Simulation summary

Formula  Space group  System  Functional  Remark  Result
B2GeO3S3Zr  P1, No. 1  -  MACE-MPA-0 (machine-learned potential)  -  K0 27 GPa
CdY2Ag intermetallic  P4/mmm, No. 123  -  optB86b-vdW  -  DOS within ~0.2 eV of EF 1.009 states/eV per atom; average vF 2.750 10⁵ m/s
Mg3Ir2Cu intermetallic  Cmmm, No. 65  -  PET-OMat-S (machine-learned potential)  -  GH 56.27 GPa; VRH Young's modulus 145.5 GPa; VRH Poisson's ratio 0.293; polycrystalline longitudinal elastic wave velocity vl 4.500 km/s; transverse sound velocity vt of the polycrystalline aggregate 2.435 km/s; elastic Debye temperature θD 326.7 K
KRhS2 (potassium rhodium sulfide)  R-3m, No. 166  -  DFT-PBEsol  doubtful: the gap is so narrow that the bands may be crossed or inverted  theoretical minimum direct band gap 0.375 eV
1T-Te2Zr  P-3m1, No. 164  -  HSE06+D3(BJ)  without LO-TO splitting  highest phonon wavenumber at q = 0 (without LO–TO splitting) 242 cm⁻¹
SrCa3Te4  Cmmm  -  r²SCAN+D3(BJ)-ATM  -  largest normal-mode wavenumber at the simulation cell's Brillouin-zone center 213.8 cm⁻¹
HfTiGe4 (hafnium titanium germanide)  Amm2, No. 38  +1.2% (001) biaxial strain  HISS+SOC  -  DOS within ~0.2 eV of EF 0.207 states/eV per atom; elastic strain energy 4.194 meV per atom; direction-averaged in-plane stress σip (positive for tension) 3.244 GPa
antiperovskite OSnSr3  Pm-3m, No. 221  uniaxially strained by -1.6% along [001]  HSE12  -  volume per atom 27 A^3/atom
TiNb3 intermetallic  P4/mmm, No. 123  -  PET-OMAD-S (machine-learned potential)  -  volume per atom 17 A^3/atom
CaLaSbTe  R3m  -  DFT-r2SCAN  -  harmonic average of the effective mass of holes over crystal directions 0.531 m0
YCuSi  P-62m  -  DFT-HSE06  -  formation enthalpy -0.7 eV atom⁻¹
In4P2AsSb  I-4  -  PBEsol+D3  doubtful: it includes the strain energy of another functional's geometry  formation enthalpy -0.1 eV atom⁻¹
GaRhF6  R-3  -  WC  -  formation enthalpy -2.0 eV atom⁻¹
Al4AsN3  Cm, No. 8  -  DFT-r2SCAN  -  density 3.588 g/cm³; mean NN distance 1.970 Å; lattice parameter along the a axis 12.17 Å; lattice parameter b 3.329 Å; lattice parameter c 5.758 Å; β (conventional cell) 116.8 deg
MoFeCoSi (molybdenum iron cobalt silicide)  F-43m, No. 216  -  PET-OMat-S (machine-learned potential)  -  volume per atom 12 A^3/atom
SrAgIn intermetallic  Imm2, No. 44  -  AM05  -  DOS within ~0.2 eV of EF 0.562 states/eV per atom
Heusler Au2InZr  Fm-3m, No. 225  -  PBEsol+SOC  -  DOS within ~0.2 eV of EF 0.355 states/eV per atom
Br2GeI  C2/m, No. 12  P = 4 GPa  rVV10  -  theoretical minimum direct band gap 1.518 eV
BaCuTe2 (barium copper telluride)  I-4m2, No. 119  -  DFT-HSE06  doubtful: it includes the strain energy of another functional's geometry  formation enthalpy -1.0 eV atom⁻¹
Sc3CoAl3Ga2 intermetallic  P-62m, No. 189  -  DFT-r2SCAN  -  theoretical energy gap 0.0 eV
BaCoNiO6Sr  F-43m, No. 216  -  DFT-HSE06  doubtful  volume per atom 11 A^3/atom
RhCu2In  I-4m2  on the lattice of RhZn2In  DFT-r2SCAN  -  DOS within ~0.2 eV of EF 0.469 states/eV per atom; average vF 5.985 10⁵ m/s; direction-averaged Drude plasma frequency 5.613 eV; unscreened plasma energy in the basal plane 4.963 eV; c-axis unscreened plasma energy 6.726 eV; ρ0λ averaged over transport directions 10.40 10⁻¹⁶ Ω m²
CLaMo2Si2  P4/mmm, No. 123  -  OFR2  -  volume per atom 16 A^3/atom
BaCaMg intermetallic  I4mm, No. 107  (110)-plane biaxial strain: +2%, cell clamped out of plane  DFT (LDA)  -  DOS within ~0.2 eV of EF 1.077 states/eV per atom; average vF 3.205 10⁵ m/s; elastic strain energy 4.356 meV per atom; direction-averaged in-plane stress σip (positive for tension) 0.888 GPa